DFT results

Y2C electride [R-3m], (11-20) facet, t_film = 5.4 Å by r²SCAN (remark: doubtful: it includes the strain energy of another functional's geometry) -> surface energy 1.51 J/m^2
BaMnAu2 [P4/mmm], (110) facet, t_film = 9.7 Å by rVV10 (remark: doubtful: it includes the strain energy of another functional's geometry) -> surface energy 0.42 J/m^2
Ir2Co3 [Immm], (001) facet, t_film = 12.9 Å by BLYP (remark: doubtful: it includes the strain energy of another functional's geometry) -> surface energy 2.23 J/m^2
ordered WSi1.5Ge0.5 [Amm2], (010) facet, t_film = 6.9 Å by MACE-MPA-0 (machine-learned potential) -> surface energy 1.74 J/m^2
ordered Ge0.5Si0.5O2 [P2_12_12], (010) facet, t_film = 4.7 Å by rigid-ion Morse (force field) -> surface energy 1.30 J/m^2
LiScO2 [P41212], (001) surface, 4.9 Å film by GGA-PBEsol -> surface energy 1.27 J/m^2
PtIn2 [Fm-3m], (111) surface, 14.9 Å film by SevenNet-0 (machine-learned potential) -> surface energy 0.52 J/m^2
In2AsSb [Pmn21], (100) surface, 4.5 Å film by PET-OMat-S (machine-learned potential) -> surface energy 0.32 J/m^2
reidite (ZrSiO4), (001) facet, t_film = 5.2 Å by MACE-MPA-0+D3(BJ) (machine-learned potential) -> surface energy 1.18 J/m^2
YMnAl [P4/nmm], (100) facet, t_film = 10.5 Å by GGA-PBEsol -> surface energy 1.50 J/m^2
InGaZnO4 [R3m], (11-20) surface, 8.4 Å film by SevenNet-0+D3(BJ) (machine-learned potential) -> surface energy 1.21 J/m^2
Ti2SiSn [Pmn21], (100) surface, 3.8 Å film by GGA-PBE -> surface energy 1.26 J/m^2
CaCo2As2 [I4/mmm], (100) facet, t_film = 8.0 Å by PET-OMat-S (machine-learned potential) -> surface energy 0.92 J/m^2
BaSi [Cmcm], (001) facet, t_film = 6.2 Å by GGA-PBE -> surface energy 0.57 J/m^2
Sr3CrN3 [P6_3/m], (0001) facet, t_film = 7.9 Å by GGA-PBE (remark: doubtful) -> surface energy 0.65 J/m^2
In3Ga2P4As [R3m], (11-20) facet, t_film = 6.2 Å by PET-OMAD-S (machine-learned potential) -> surface energy 0.69 J/m^2
CoPd [R-3m], (11-20) facet, t_film = 6.7 Å by PET-OMat-S (machine-learned potential) -> surface energy 1.69 J/m^2
rutile SnO2 [P42/mnm], (110) surface, 6.8 Å film by r²SCAN (remark: doubtful: it includes the strain energy of another functional's geometry) -> surface energy 1.24 J/m^2
rock-salt YBi [Fm-3m], (001) surface, 6.3 Å film by MACE-MPA-0 (machine-learned potential) -> surface energy 0.48 J/m^2
BaTeS2 [P-42_1m], (100) facet, t_film = 14.4 Å by MACE-MPA-0+D3(BJ) (machine-learned potential) -> surface energy 0.53 J/m^2
hcp Ru [P63/mmc], (10-10) surface, 11.6 Å film by EAM (force field) -> surface energy 2.93 J/m^2
La2WO6 [R-3], (11-20) facet, t_film = 9.6 Å by MACE-MPA-0 (machine-learned potential) -> surface energy 0.79 J/m^2
antifluorite Li2Te, (110) facet, t_film = 11.5 Å by vdW-DF-cx (remark: doubtful: it includes the strain energy of another functional's geometry) -> surface energy 0.51 J/m^2
Si2CGe [R3m], (11-20) facet, t_film = 3.6 Å by GGA-PBE -> surface energy 0.77 J/m^2